{"compound": "orthorhombic TiV3", "space_group": "Cmcm", "system": "(001) facet, 10.5 Å film", "method": "HSEsol", "density of states within about 0.2 eV of the Fermi level [states/eV per atom]": 0.948}
{"compound": "hexagonal Ti4InBiN2", "space_group": "P-6m2", "system": "B dopant on a N site, 1 in 8", "method": "r²SCAN", "substitution energy [eV]": 2.04}
{"compound": "Ti4Nb3C3N4", "space_group": "I4mm", "method": "MACE-MPA-0 (machine-learned potential)", "shear modulus (Hill average) [GPa]": 161.9, "Young's modulus (Hill average) [GPa]": 407.6, "elastic constant C11 [GPa]": 519.3, "elastic constant C12 [GPa]": 237.5, "elastic constant C13 [GPa]": 139.6, "elastic constant C33 [GPa]": 479.4}
{"compound": "β-As2Te3", "system": "Zr dopant on a Te site (6-fold site), 1 in 21", "method": "r²SCAN+D3(BJ)", "mean distance from the doped site to its 6 nearest neighbours [Å]": 2.890, "change in volume per atom [%]": 0.428}
{"compound": "SrThCl6", "space_group": "R-3", "system": "(10-10) surface, 5.9 Å film", "method": "HSE", "electron affinity [eV]": 2.82}
{"compound": "Rb2MnHgCl6", "space_group": "R-3", "method": "r²SCAN", "remark": "not the ground state", "volume [Å³/atom]": 27.3}
{"compound": "rhombohedral Ni3AuSn6", "space_group": "R-3m", "method": "v2-sregTM", "density of states within about 0.2 eV of the Fermi level [states/eV per atom]": 0.367}
{"compound": "orthorhombic Mn2ZrWO8", "space_group": "Cmmm", "system": "(010) facet, 3.5 Å film", "method": "PBEsol+SOC", "remark": "not the ground state; doubtful: it includes the strain energy of another functional's geometry", "surface energy [J/m2]": 0.46}
{"compound": "trigonal PbAl2ZrO6", "space_group": "P-3m1", "system": "(11-20) facet, 6.9 Å film", "method": "GGA-PBEsol", "electron affinity [eV]": 3.14}
{"compound": "monoclinic Ca3Ni2Sn4", "space_group": "C2/m", "system": "Al dopant on a Sn site (9-fold site), 1 in 16", "method": "HSE", "substitution energy [eV]": 0.25}
{"compound": "beta-WB", "space_group": "Cmcm", "system": "(100) surface, 4.7 Å film", "method": "r²SCAN+rVV10", "surface energy [J/m2]": 4.24}
{"compound": "monoclinic ZrMoWO8", "space_group": "Cm", "method": "GGA-PBEsol", "remark": "doubtful", "volume [Å³/atom]": 16.6}